Computed values

With r2SCAN+rVV10 with HSE06 band edges, we obtain for C on N's site in h-BN (P63/mmc) (remark: a further charge may be stable; this method missed its lab check) a maximum stable charge state of 0.00 e and a lowest stable defect charge state of -1 e.
With r2SCAN with HSE06 band edges, we obtain for Mg on Li's site in ferroelectric LiTaO3 (R3c) (remark: a further charge may be stable; this method missed its lab check) a maximum stable charge state of 1 e and a lowest stable defect charge state of 0.00 e.
With r2SCAN with HSE06 band edges, we obtain for a substitutional F impurity at the Si site (F_Si) in FeSi-type ruthenium monosilicide (P2₁3) (remark: this method missed its lab check) a maximum stable charge state of 1 e and a lowest stable defect charge state of -1 e.
Calculations on a substitutional Ag impurity at the Mo site (Ag_Mo) in 2H-molybdenum disulfide (P6₃/mmc) with DD-RSH-CAM (remark: a further charge may be stable) yield a maximum stable charge state of 0.00 e.
With r2SCAN with HSE06 band edges, we obtain for interstitial Ti in wurtzite AlN (P63mc) (remark: a lower state may be missing) a maximum stable charge state of 4 e and a lowest stable defect charge state of 0.00 e.
Calculations on interstitial Cu in α-TeO2 (P41212) with r2SCAN with HSE06 band edges (remark: a lower state may be missing; a charge may not be stable; the carriers may be the host's own) yield a maximum stable charge state of 3 e.
Calculations on Ge on Ti's site in rutile TiO2 (P42/mnm) with HSE yield a maximum stable charge state of 2 e and a lowest stable defect charge state of 0.00 e.
With DD-RSH-CAM, we obtain for Ga on Zr's site in HfZrO4 (P-1) (an ordered alloy) (remark: this method missed its lab check) a maximum stable charge state of 1 e.
Calculations on interstitial F in HfO2 (Pca21) with HSE (remark: a lower state may be missing; this method missed its lab check) yield a maximum stable charge state of 1 e and a lowest stable defect charge state of -1 e.
With HSE, we obtain for a substitutional Sb impurity at the B site (Sb_B) in cubic boron arsenide (remark: a further charge may be stable) a maximum stable charge state of 2 e and a lowest stable defect charge state of 0.00 e.
With HSE, we obtain for a substitutional Sn impurity at the Ge site (Sn_Ge) in cristobalite-like germanium diselenide (I4̄2d) (remark: a charge may not be stable) a maximum stable charge state of 0.00 e and a lowest stable defect charge state of -2 e.
Calculations on Cu on Ti's site in cubic SrTiO3 (Pm-3m) with r2SCAN with HSE06 band edges (remark: a further charge may be stable; this method missed its lab check) yield a maximum stable charge state of -1 e and a lowest stable defect charge state of -3 e.
Calculations on interstitial Ta in monoclinic ZrO2 (P21/c) with r2SCAN with HSE06 band edges (remark: a lower state may be missing; a further charge may be stable) yield a maximum stable charge state of 5 e and a lowest stable defect charge state of 0.00 e.
With HSE, we obtain for a substitutional Co impurity at the Al site (Co_Al) in ordered In₀.₇₅Al₀.₂₅As (P4̄3m) (an ordered alloy) (remark: a further charge may be stable; this method missed its lab check) a maximum stable charge state of 0.00 e and a lowest stable defect charge state of -1 e.
With dielectric-dependent range-separated hybrid r2SCAN, we obtain for an adatom of Al on free-standing monolayer phosphorene a highest stable charge state of 1 e and a lowest thermodynamically stable charge state of -1 e.
With HSE, we obtain for W on Ga's site in wurtzite GaN (P63mc) (remark: a further charge may be stable) a maximum stable charge state of 3 e and a lowest stable defect charge state of 0.00 e.
With r2SCAN with HSE06 band edges, we obtain for K at an interstitial site (Kᵢ) in germanium (Ge) (remark: a lower state may be missing; this method missed its lab check) a maximum stable charge state of 1 e and a lowest stable defect charge state of 0.00 e.
Calculations on a substitutional Ge impurity at the Zn site (Ge_Zn) in zinc telluride (ZnTe) with r2SCAN+rVV10 with HSE06 band edges (remark: a further charge may be stable) yield a maximum stable charge state of 2 e.
Calculations on Zn at an interstitial site (Znᵢ) in PZT 50/50 (Pb₂ZrTiO₆) (R3m) with DD-RSH-CAM (remark: a lower state may be missing; a further charge may be stable; this method missed its lab check) yield a maximum stable charge state of 2 e and a lowest stable defect charge state of 0.00 e.
Calculations on a substitutional Ga impurity at the Dy site (Ga_Dy) in cubic dysprosium oxide (on the 8a site with 6 O neighbours at a mean 2.28 Å) with DD-RSH-CAM (remark: the carriers may be the host's own; a charge may not be stable; a further charge may be stable) yield a maximum stable charge state of 2 e.
With DD-RSH-CAM, we obtain for B on Ba's site in rhombohedral BaTiO3 (R3m) (remark: a further charge may be stable; this method missed its lab check) a maximum stable charge state of 1 e and a lowest stable defect charge state of 0.00 e.
Calculations on a substitutional As impurity at the N site (As_N) in ordered In₀.₁₂₅Al₀.₈₇₅N (Cm) (an ordered alloy, on the 2a site with 4 Al neighbours at a mean 1.94 Å) with DD-RSH-CAM (remark: a further charge may be stable) yield a maximum stable charge state of 6 e and a lowest stable defect charge state of 0.00 e.
With DD-RSH-CAM, we obtain for Ga on Ta's site in B-Ta2O5 (C2/c) (remark: a further charge may be stable) a maximum stable charge state of 0.00 e and a lowest stable defect charge state of -2 e.
With r2SCAN with HSE06 band edges, we obtain for a substitutional K impurity at the Ga site (K_Ga) in indium gallium zinc oxide (ZnInGaO₄) (R3m) (remark: a further charge may be stable) a maximum stable charge state of 0.00 e and a lowest stable defect charge state of -2 e.
Calculations on Cu on Ga's site in zinc-blende GaP (F-43m) with r2SCAN with HSE06 band edges (remark: a charge may not be stable; a further charge may be stable; this method missed its lab check) yield a maximum stable charge state of 0.00 e.
With DD-RSH-CAM, we obtain for B on O's site in α-Ga2O3 (R-3c) (remark: a further charge may be stable) a maximum stable charge state of 5 e and a lowest stable defect charge state of -2 e.
With HSE, we obtain for interstitial Zn in 2H-MoSe2 (P63/mmc) (remark: a further charge may be stable; a lower state may be missing; this method missed its lab check) a maximum stable charge state of 2 e and a lowest stable defect charge state of 0.00 e.
Calculations on 1T-SnS₂ (monolayer, free-standing), defect: V_S with HSE yield a highest stable charge state of 2 e and a lowest thermodynamically stable charge state of 0.00 e.
With r2SCAN with HSE06 band edges, we obtain for interstitial P in wurtzite InN (P63mc) (remark: a lower state may be missing; the guest may have taken a host atom's site; this method missed its lab check) a maximum stable charge state of 5 e.
Calculations on a substitutional Ga impurity at the Hf site (Ga_Hf) in CdI2-type hafnium disulfide with r2SCAN+rVV10 with HSE06 band edges (remark: a further charge may be stable; this method missed its lab check) yield a maximum stable charge state of 1 e and a lowest stable defect charge state of -1 e.
Calculations on Mn on Si's site in α-Si3N4 (P31c) (on the 6c site with 4 N neighbours at a mean 1.74 Å) with HSE (remark: this method missed its lab check) yield a maximum stable charge state of 1 e and a lowest stable defect charge state of -2 e.
With r2SCAN with HSE06 band edges, we obtain for a substitutional Sn impurity at the Li site (Sn_Li) in ferroelectric lithium niobate (R3c) (remark: a further charge may be stable) a maximum stable charge state of 3 e and a lowest stable defect charge state of 1 e.